Task: estimate the r²SCAN+rVV10 result for the reaction BuPO3H2 → C4H10O3P* + H* (by C-H scission; BuPO3H2 = butylphosphonic acid) on bare TiSi₂ (C54) (001) (in-plane cell area 1.57 nm²) (remark: other bonds change too; the slab has a lower form).
Answer: partial charge of the reacting Ti atom at the transition state from Bader analysis 1.38 e, partial charge of the reacting Si atom at the transition state from Bader analysis -0.27 e, partial charge of the reacting C atom at the transition state from Bader analysis -0.32 e and partial charge of the reacting H atom at the transition state from Bader analysis -0.29 e

Q: What does transition-state theory on RPBE//r²SCAN+rVV10 give for the etch step (*Si)GeBr3 → *SiBr + GeBr2(g) (GeBr2 leaving) on H-terminated Si(111) with one H per top-layer Si atom (1.15 nm² slab cell) (remark: r2SCAN+rVV10 missed its lab check on barriers)?
A: The log10 of the barrier-crossing rate constant in s⁻¹ at 25 °C is -2.5, the log10 of the barrier-crossing rate constant in s⁻¹ at 250 °C is 4.1 and the log10 of the barrier-crossing rate constant in s⁻¹ at 600 °C is 7.6.

Q: What does r2SCAN give for a Zn atom (bonded to 4 O; 3.78 Å from the defect) at an O vacancy (charge 0; the missing O was bonded to 1 In, 2 Ga and 1 Zn; nearest metals Ga at 1.6 Å, In at 1.7 Å, Ga at 2.1 Å, Zn at 2.5 Å and Zn at 3.6 Å) in a-In–Ga–Zn–O with cation ratio In:Ga:Zn = 1:2:1 (remark: such values missed their lab check; a learned potential made the glass)?
A: The electric quadrupole interaction constant C_Q(⁶⁷Zn) is -22.7 MHz and the asymmetry parameter of the nuclear quadrupole interaction is 0.49.

Task: estimate the HISS result for a silicon dangling bond back-bonded to one oxygen and two germanium atoms near the interface of HfO₂/SiO₂ on Si₀.₇₅Ge₀.₂₅(001) biaxially strained to match silicon (0.4 Å into the Si0.75Ge0.25 from interface 4, the lower (001) face of Si0.75Ge0.25 against SiO2, total charge 0, reaction: among the atoms of Si-H + HCl, a step that breaks Si-H, O-H and Hf-Cl and forms Si-Cl and H-H) (remark: one path at one site in one model; not checked against measurements).
Answer: energy of the reaction's starting structure, taking the isolated uncharged passivated site plus HCl in vacuum as zero -1.59 eV and reaction energy from isolated reactants to isolated products -0.72 eV

Task: estimate the scalar-relativistic LDA result for an isolated neutral Ag–Pb atom pair (lowest state identified, atoms colliding head-on, vs. initial relative kinetic energy) (remark: not checked against measurements).
Answer: distance of closest approach r_0 at E = 300 eV 1.017 Å, distance of closest approach r_0 at E = 1000 eV 0.762 Å and distance of closest approach r_0 at E = 3000 eV 0.560 Å

Q: What does ωB97M-V/C-PCM//B3LYP-D4 give for the oxidation of the Si-Ge bond in the SiGe cluster model Si(GeH₃)₂F-GeH₃ by aqueous peracetic acid (3 additional explicit water molecules, 1 M etchant, stepwise oxidation) (remark: this method missed its lab check)?
A: The Gibbs free energy of association of the separated reactants into the reactant complex at 25 °C is 24.6 kJ mol⁻¹, the ΔG(separated reactants → intermediate adduct) at 25 °C is 57.3 kJ mol⁻¹, the Gibbs energy of the second transition state relative to the separated reactants (Ge-O forms, Si-Ge breaks, O-O breaks and 2 H transfers, 25 °C) is 91.2 kJ/mol and the Gibbs free energy of the product complex relative to the separated reactants at 25 °C is -420.1 kJ mol⁻¹.

Task: estimate the LAK on r²SCAN geometries result for an In atom (bonded to 5 O; 3.51 Å from the defect) at interstitial H (charge +1; as a hydroxyl; nearest metals In at 2.4 Å, In at 2.8 Å, Zn at 2.8 Å, In at 2.8 Å and In at 2.9 Å) in a-In–Ga–Zn–O with cation ratio In:Ga:Zn = 3:1:1 (remark: such values missed their lab check, which had only other elements; a learned potential made the glass).
Answer: ¹¹⁵In quadrupolar coupling constant C_Q 245 MHz

Q: What does B3LYP-D4/C-PCM with no outer waters give for aqueous [MoO3Cl2(H2O)]²⁻ (distorted octahedral, singlet)?
A: The internuclear distance between the most positively charged H and the O bonded to it is 0.974 Å, the zero-point energy correction is 92.7 kJ mol⁻¹ and the molybdenum coordination number (CN) is 6.